{"formula": "Bi3 S3 Sb1", "sg": "P2_1/m", "case": "+2% (100) biaxial strain, out-of-plane dimension fixed", "xc": "r2SCAN meta-GGA", "mean nearest-neighbor separation [Å]": 2.709, "shortest Sb–neighbor distance in the first coordination shell [Å]": 2.971, "maximum first-shell Sb–neighbour separation r_max [Å]": 3.550}
{"formula": "anti-ReO3 Cu3N", "case": "+1.6% (110) biaxial strain, out-of-plane dimension fixed", "xc": "r2SCAN meta-GGA", "mean nearest-neighbor separation [Å]": 1.912, "shortest Cu–neighbor distance in the first coordination shell [Å]": 1.909, "maximum first-shell Cu–neighbour separation r_max [Å]": 1.924}